* Eu2BrClF2 in P4mm: r2SCAN atomic volume 20.5 A^3/atom